Computed values

Task: estimate the SCAN result for trigonal SnSi₇ (P3m1) (+2.4% [0001] uniaxial strain).
Answer: density of states N(E) averaged over approximately E_F ± 0.2 eV 0.092 states/eV per atom